DFT results

Ti2HfCN2 (space group No. 164) | r2SCAN meta-GGA | length of lattice vector a: 3.101 angstrom | unit cell dimension c: 15.08 angstrom
Y3Ag2Al7 (space group No. 166), Zr replacing Y (20-fold site), with 8.33% zirconium | r2SCAN meta-GGA | length of lattice vector a: 5.523 angstrom | unit cell dimension c: 26.16 angstrom | average distance from the dopant site to its 20 nearest neighbors: 3.413 angstrom | atomic volume change ΔΩ/Ω0: -0.808 %